{"formula": "AlNbCN", "sg": "P3m1", "xc": "DFT-HSE06", "N(E) within ~0.4 eV of E_F [states/eV per atom]": 0.380}
{"formula": "Ta3TiV2C6", "sg": "P3m1", "case": "neutral Ta vacancy (site 3 of 3), 48-atom cell", "xc": "DFT-PBEsol", "N(E) within ~0.4 eV of E_F [states/eV per atom]": 0.349}
{"formula": "Y3Cu2Al", "sg": "P4/mmm", "case": "neutral Al monovacancy, 24 atoms/cell", "xc": "DFT-PBEsol", "N(E) within ~0.4 eV of E_F [states/eV per atom]": 0.823}
{"formula": "Sc6ZnSe5", "sg": "C2/m", "xc": "DFT-PBEsol", "N(E) within ~0.4 eV of E_F [states/eV per atom]": 0.451, "G_Hill [GPa]": 49.15, "E_VRH [GPa]": 123.6, "Voigt-Reuss-Hill Poisson ratio ν_VRH": 0.258, "longitudinal sound velocity v_l (polycrystalline) [km/s]": 5.412, "S-wave velocity of the polycrystalline material [km/s]": 3.092}
{"formula": "Ca4AuZn", "sg": "P4/mmm", "case": "neutral Au monovacancy, 24 atoms/cell", "xc": "r²SCAN+D3(BJ)", "N(E) within ~0.4 eV of E_F [states/eV per atom]": 0.793}
{"formula": "Ti7VC4", "sg": "R3m", "case": "neutral Ti monovacancy (site 1 of 3), 24 atoms/cell", "xc": "DFT-r2SCAN", "N(E) within ~0.4 eV of E_F [states/eV per atom]": 0.606}
{"formula": "Zn2Sn2PBi2Sb", "sg": "P1", "xc": "vdW-DF3-opt1", "N(E) within ~0.4 eV of E_F [states/eV per atom]": 0.102}
{"formula": "ZrAuGe2", "sg": "C2/m", "xc": "optB88-vdW", "N(E) within ~0.4 eV of E_F [states/eV per atom]": 0.445}
{"formula": "Ti3Ir2In3", "sg": "P-62m", "case": "substitutional Nb on the Ti site, 1 out of 9", "xc": "DFT-HSE06", "N(E) within ~0.4 eV of E_F [states/eV per atom]": 0.304}
{"formula": "Co8NiB2Si4", "sg": "I-42m", "case": "neutral Co monovacancy, 30 atoms/cell", "xc": "DFT-HSE06", "N(E) within ~0.4 eV of E_F [states/eV per atom]": 0.402}
{"formula": "ScFeAl", "sg": "Amm2", "case": "neutral Fe monovacancy (site 2 of 3), 36 atoms/cell", "xc": "DFT-PBEsol", "N(E) within ~0.4 eV of E_F [states/eV per atom]": 0.792, "spin polarization ratio near the Fermi energy [%]": -10.67, "M_tot per cell [μB]": 12.09, "largest local magnetic moment (spin contribution) [μB]": 1.764}
{"formula": "Ti4RhPd", "sg": "P4/mmm", "xc": "vdW-DF2", "N(E) within ~0.4 eV of E_F [states/eV per atom]": 0.762}